SrCaHfGeO₆ [F4̄3m] by r²SCAN (remark: doubtful: it includes the strain energy of another functional's geometry) → ΔE_mix vs. Fm3̄m Sr₂HfGeO₆ and Fm3̄m Ca₂HfGeO₆ 2.369 meV atom⁻¹